amorphous InGaZnO4, Zn atom (neighbours O at 1.93, 2.02, 2.02 and 2.03 Å; nearest metal In at 2.94 Å; 2.39 Å from the defect) at an O vacancy (charge +2; the missing O was bonded to 2 Ga and 1 Zn; nearest metals Ga at 2.3 Å, Zn at 2.4 Å, Ga at 2.4 Å, Ga at 3.1 Å and In at 3.5 Å) by r2SCAN meta-GGA (remark: such values missed their lab check; a learned potential made the glass) → zinc-67 quadrupolar coupling C_Q 36.5 MHz, η (EFG) 0.24